Computed values

With r2SCAN, we obtain for RhAl4 in R-3m, rhombohedral a lowest optical phonon at the zone centre (negative if imaginary) of 99.54 cm⁻¹.